Calculated properties

## gaseous RuO2(OH)2⁺, doublet, cation of: dihydroxodioxoruthenium
ωB97X-D3(BJ) results
max. Hirshfeld spin on one terminal O atom at the central Ru: 0.65
Hirshfeld spin density on each hydroxide ligand: 0.00